Calculated properties

* Sr2HfZrO6 [I4/m], (100) surface, 11.5 Å film: PBEsol calculated smallest direct gap 3.904 eV
* Ag3H4LiPd2(010) slab [Amm2], 9.2 Å film: PBE distance between the film's outermost nuclei 7.920 Å, shortest distance between two atoms 1.685 Å